## gaseous VHEt3, name: triethylhydridovanadium
binary-encounter-Bethe (BEB) theory on G0W0 levels//ωB97X-D3(BJ) results
remark: not checked against measurements
electron-impact total ionization cross section (TICS) at 50 eV: 22.8 Å²
electron-impact total ionization cross section (TICS) at 70 eV: 23.9 Å²
electron-impact total ionization cross section (TICS) at 100 eV: 23.1 Å²
electron-impact total ionization cross section (TICS) at 200 eV: 18.3 Å²
electron-impact total ionization cross section (TICS) at 500 eV: 10.7 Å²
electron-impact total ionization cross section (TICS) at 1000 eV: 6.47 Å²

## gaseous BCl2(OH2), name: aquadichloroboron
binary-encounter-Bethe (BEB) theory on G0W0 levels//ωB97X-D3(BJ) results
remark: not checked against measurements
electron-impact total ionization cross section (TICS) at 50 eV: 11.2 Å²
electron-impact total ionization cross section (TICS) at 70 eV: 11.7 Å²
electron-impact total ionization cross section (TICS) at 100 eV: 11.2 Å²
electron-impact total ionization cross section (TICS) at 200 eV: 8.72 Å²
electron-impact total ionization cross section (TICS) at 500 eV: 5.05 Å²
electron-impact total ionization cross section (TICS) at 1000 eV: 3.04 Å²

## gaseous Rh(thd)(CO), name: carbonyl(2,2,6,6-tetramethyl-3,5-heptanedionato)rhodium
binary-encounter-Bethe (BEB) theory on G0W0 levels//ωB97X-D3(BJ) results
remark: not checked against measurements
electron-impact total ionization cross section (TICS) at 50 eV: 40.7 Å²
electron-impact total ionization cross section (TICS) at 70 eV: 43.3 Å²
electron-impact total ionization cross section (TICS) at 100 eV: 42.5 Å²
electron-impact total ionization cross section (TICS) at 200 eV: 34.3 Å²
electron-impact total ionization cross section (TICS) at 500 eV: 20.4 Å²
electron-impact total ionization cross section (TICS) at 1000 eV: 12.5 Å²

## gaseous Mo(PhEt)(CO)3, name: tricarbonyl(ethylbenzene)molybdenum
binary-encounter-Bethe (BEB) theory on G0W0 levels//ωB97X-D3(BJ) results
remark: not checked against measurements
electron-impact total ionization cross section (TICS) at 50 eV: 33.2 Å²
electron-impact total ionization cross section (TICS) at 70 eV: 35.4 Å²
electron-impact total ionization cross section (TICS) at 100 eV: 34.7 Å²
electron-impact total ionization cross section (TICS) at 200 eV: 27.9 Å²
electron-impact total ionization cross section (TICS) at 500 eV: 16.6 Å²
electron-impact total ionization cross section (TICS) at 1000 eV: 10.1 Å²

## gaseous Rh(iPr-amd)(CO), name: carbonyl(N,N'-diisopropylacetamidinato)rhodium
binary-encounter-Bethe (BEB) theory on G0W0 levels//ωB97X-D3(BJ) results
remark: not checked against measurements
electron-impact total ionization cross section (TICS) at 50 eV: 36.2 Å²
electron-impact total ionization cross section (TICS) at 70 eV: 38.3 Å²
electron-impact total ionization cross section (TICS) at 100 eV: 37.4 Å²
electron-impact total ionization cross section (TICS) at 200 eV: 30.0 Å²
electron-impact total ionization cross section (TICS) at 500 eV: 17.7 Å²
electron-impact total ionization cross section (TICS) at 1000 eV: 10.8 Å²

## gaseous W(OH)3, name: trihydroxotungsten
binary-encounter-Bethe (BEB) theory on G0W0 levels//ωB97X-D3(BJ) results
remark: not checked against measurements; a ground state's spin is unsure
electron-impact total ionization cross section (TICS) at 50 eV: 11.3 Å²
electron-impact total ionization cross section (TICS) at 70 eV: 12.1 Å²
electron-impact total ionization cross section (TICS) at 100 eV: 12.1 Å²
electron-impact total ionization cross section (TICS) at 200 eV: 10.0 Å²
electron-impact total ionization cross section (TICS) at 500 eV: 6.10 Å²
electron-impact total ionization cross section (TICS) at 1000 eV: 3.76 Å²

## gaseous Fe(PF3)2, name: bis(trifluorophosphine)iron
binary-encounter-Bethe (BEB) theory on G0W0 levels//ωB97X-D3(BJ) results
remark: not checked against measurements
electron-impact total ionization cross section (TICS) at 50 eV: 14.2 Å²
electron-impact total ionization cross section (TICS) at 70 eV: 16.2 Å²
electron-impact total ionization cross section (TICS) at 100 eV: 17.2 Å²
electron-impact total ionization cross section (TICS) at 200 eV: 15.6 Å²
electron-impact total ionization cross section (TICS) at 500 eV: 10.4 Å²
electron-impact total ionization cross section (TICS) at 1000 eV: 6.61 Å²

## gaseous Sn(tBu), name: (tert-butyl)tin
binary-encounter-Bethe (BEB) theory on G0W0 levels//ωB97X-D3(BJ) results
remark: not checked against measurements
electron-impact total ionization cross section (TICS) at 50 eV: 17.0 Å²
electron-impact total ionization cross section (TICS) at 70 eV: 17.2 Å²
electron-impact total ionization cross section (TICS) at 100 eV: 16.1 Å²
electron-impact total ionization cross section (TICS) at 200 eV: 12.1 Å²
electron-impact total ionization cross section (TICS) at 500 eV: 6.85 Å²
electron-impact total ionization cross section (TICS) at 1000 eV: 4.09 Å²